DFT results

ZnCd5Se6 [P31m]
functional: WC
energy of mixing from CdSe and ZnSe in the P63mc structure: 2.799 meV/atom

CdSe<sub>6</sub>Zn<sub>5</sub> [No. 157]
functional: optB86b-vdW
remark: doubtful: it includes the strain energy of another functional's geometry
energy of mixing from CdSe and ZnSe in the P63mc structure: 3.839 meV/atom